amorphous InGaZnO4, O atom (bonded to 2 In and 1 Ga; 3.63 Å from the defect) at an O vacancy holding one H (charge +1; as H on metal; the missing O was bonded to 2 In and 2 Zn; nearest metals Zn at 1.9 Å, In at 2.0 Å, In at 2.4 Å, Zn at 2.5 Å and Zn at 3.8 Å) | HSE06 on r2SCAN geometries (remark: such values missed their lab check; a learned potential made the glass) | ¹⁷O C_Q 4.44 MHz
silicon (100) surface, initially bare with p(2×2) buckled dimers, with 6.8 × 10¹⁴ H atoms/cm² adsorbed, 1.18 nm² surface cell | RPBE//r2SCAN+rVV10 (remark: r2SCAN+rVV10 missed its lab check on level shifts) | vacuum-level shift ΔE_vac from the unmodified surface, with the slab-interior potential as reference -0.32 eV
hydroxyl-terminated m-HfO2 (-111), 2.3 terminal plus 2.3 bridging OH per nm², at a HCl coverage of 6.1 per nm², removal of one surface atom as HfCl4(g), 1.31 nm² surface cell | r2SCAN+rVV10 (remark: not checked against measurements; an upper bound) | lowest removal energy found among the sites, with any ligands supplied by the surface 5.93 eV
wurtzite Al0.67Sc0.33N co-doped with Si on 8.33% of cation sites and C on 8.33% of anion sites, zero pressure, one Al28Sc16Si4C4N44 SQS | r2SCAN+rVV10 (remark: this method missed its lab check) | high-frequency relative permittivity ε∞ perpendicular to c 5.25 | optical dielectric constant along the c-axis 5.55